Simulation summary

Sc5TiAs6 (C2/m), point defect V_Sc^0 (site 2 of 3), 36 atoms/cell
functional: PBEsol
density of electronic states g(E) within roughly 0.4 eV on either side of the Fermi level: 0.271 states/eV per atom

YCu2Ga2 (I4/mmm), point defect Sc_Y, 1 out of 5
functional: BEEF-vdW
density of electronic states g(E) within roughly 0.4 eV on either side of the Fermi level: 0.499 states/eV per atom

CrGaAl2 (I4/mmm), W substituting for Cr, 1 in 8
functional: HSE06
density of electronic states g(E) within roughly 0.4 eV on either side of the Fermi level: 0.222 states/eV per atom
electron spin polarization in an energy window around E_F: -5.27 %
net spin magnetic moment per cell: 1.338 μB
maximum spin magnetic moment on a single atom: 3.519 μB

Pb2Sn3HgTe6 (P-1), point defect V_Sn^0 (site 1 of 2), 36 atoms/cell
functional: HSE06
density of electronic states g(E) within roughly 0.4 eV on either side of the Fermi level: 0.315 states/eV per atom

Zr2In (P63/mmc), point defect V_In^0, 36 atoms/cell
functional: AM05
density of electronic states g(E) within roughly 0.4 eV on either side of the Fermi level: 1.147 states/eV per atom

Rh2PdAl3 (P4/mmm), Au substituting for Pd, 1 in 4
functional: LDA
density of electronic states g(E) within roughly 0.4 eV on either side of the Fermi level: 0.321 states/eV per atom

Ca2Au4InAl3 (P-4m2), neutral In-on-Au antisite (site 1 of 3), 30-atom cell
functional: r²SCAN+SOC
density of electronic states g(E) within roughly 0.4 eV on either side of the Fermi level: 0.383 states/eV per atom

Ag14GaGe (Amm2)
functional: r²SCAN+SOC
density of electronic states g(E) within roughly 0.4 eV on either side of the Fermi level: 0.276 states/eV per atom

La4As2SbBi (P2/m), point defect Sr_La (next to 3 As, 2 Bi and 1 Sb), 1 out of 16
functional: r2SCAN
density of electronic states g(E) within roughly 0.4 eV on either side of the Fermi level: 0.317 states/eV per atom

PtSnV2Se8 (C2/m)
functional: LDA
density of electronic states g(E) within roughly 0.4 eV on either side of the Fermi level: 0.674 states/eV per atom
electron spin polarization in an energy window around E_F: 54.53 %
maximum spin magnetic moment on a single atom: 1.363 μB

La2Ir3AgGa4 (P-4m2), point defect V_Ga^0 (site 3 of 3), 30 atoms/cell
functional: r²SCAN+SOC
density of electronic states g(E) within roughly 0.4 eV on either side of the Fermi level: 0.599 states/eV per atom

Sc8Se3S4 (C2/m), point defect P_S (site 3 of 3), 1 out of 8
functional: HSE06
density of electronic states g(E) within roughly 0.4 eV on either side of the Fermi level: 0.365 states/eV per atom

Nb2WMoSe8 (P-6m2)
functional: HISS
density of electronic states g(E) within roughly 0.4 eV on either side of the Fermi level: 0.326 states/eV per atom

Mg6LaCu2 (P4/mmm), point defect Mn_Cu, doped with 25% manganese
functional: rMS-RPBEl
remark: doubtful: the k-mesh, or the interpolation on it, may be too coarse
density of electronic states g(E) within roughly 0.4 eV on either side of the Fermi level: 0.543 states/eV per atom
electron spin polarization in an energy window around E_F: -5.37 %

MgY3Zn4 (R-3m), neutral Zn vacancy (8-fold site), 32-atom cell
functional: HSE06
density of electronic states g(E) within roughly 0.4 eV on either side of the Fermi level: 0.534 states/eV per atom

CaLa2Pd3 (P4/mmm), point defect Sr_La, 1 out of 8
functional: r2SCAN
density of electronic states g(E) within roughly 0.4 eV on either side of the Fermi level: 0.532 states/eV per atom

Pt4SSe4Te3 (Pm)
functional: HSE06+D3(BJ)
density of electronic states g(E) within roughly 0.4 eV on either side of the Fermi level: 0.232 states/eV per atom

CaAuCu4 (F-43m), point defect V_Au^0, 24 atoms/cell
functional: PBEsol
density of electronic states g(E) within roughly 0.4 eV on either side of the Fermi level: 0.377 states/eV per atom

InBi (P4/nmm)
functional: PBEsol
density of electronic states g(E) within roughly 0.4 eV on either side of the Fermi level: 0.344 states/eV per atom

TaZnAl2 (P4/mmm)
functional: r2SCAN
density of electronic states g(E) within roughly 0.4 eV on either side of the Fermi level: 0.378 states/eV per atom

ZrNi2Si2 (I4/mmm), point defect Pd_Zr, 1 out of 5
functional: HSE06
density of electronic states g(E) within roughly 0.4 eV on either side of the Fermi level: 0.377 states/eV per atom

BaPt2As2 (I4/mmm), point defect V_Pt^0 (4-fold site), 30 atoms/cell
functional: HSE12
density of electronic states g(E) within roughly 0.4 eV on either side of the Fermi level: 0.245 states/eV per atom

Hf2NbIr9 (P-3m1)
functional: HSE06
density of electronic states g(E) within roughly 0.4 eV on either side of the Fermi level: 0.371 states/eV per atom
G_H: 210.2 GPa
Hill Young's modulus E_H: 518.6 GPa
NbIr3–HfIr3 mixing energy (Pm-3m endmembers as reference): -17.45 meV/atom
ν_H: 0.234
polycrystalline longitudinal sound velocity: 5.481 km s⁻¹

In2Ga3Sb5 (F222), point defect Sn_Sb (next to 4 Ga and 2 Sb), 1 out of 15
functional: AM05
density of electronic states g(E) within roughly 0.4 eV on either side of the Fermi level: 0.410 states/eV per atom